First-principles data

formula; symmetry; system; theory; calculated Eg^dir [eV]
GaAlSb2; I-42d; -; PBEsol; 0.741
trigonal PbCd₂STe₂; P3m1; (11-20) facet, film thickness 11.7 Å; TASK; 2.657
orthorhombic ordered ZrS₁.₅Se₀.₅; Pmn2₁; two-dimensional (2D) nanosheet, 2 layers thick; HSE06+D3; 1.616
rhombohedral bismuth indate (BiInO₃); R3c; -; LDA; 3.208
anticotunnite dilithium oxide; -; (001) facet, film thickness 14.6 Å; HSE06; 3.914
CuPS; Pnma; (010) surface, 7.1 Å film; HSE03; 0.161
cubic Cs₂ScAgF₆; Fm-3m; -; HSE06; 5.959
NaLi2LaP2; P-3m1; (11-20) surface, 6.4 Å film; HSE06; 1.493
orthorhombic SrSn₂Te₃; Immm; (100) facet, film thickness 9.1 Å; r²SCAN; 1.203
cubic cesium hexachloroselenate(IV) (Cs₂SeCl₆); Fm-3m; (110) facet, film thickness 3.6 Å; HSE06; 4.011
rhombohedral Lu₂PbCl₂; R-3m; two-dimensional (2D) nanosheet, thickness 1 layer; HSE06+D3(BJ); 1.102
AgBiF4; P4/mmm; -; optB86b-vdW; 2.128
tetragonal K₄AgCl₅; I4; -; PBEsol+D3; 3.239
rhombohedral strontium nitride hydride (Sr₂NH); R-3m; -; sX-LDA; 2.318
orthorhombic AgSbS; Pnma; (100) facet, film thickness 12.3 Å; mBEEF; 0.909
triclinic Bi₃Sb₃S₄Te₅; P1; two-dimensional (2D) nanosheet, thickness 1 layer; SCAN; 1.071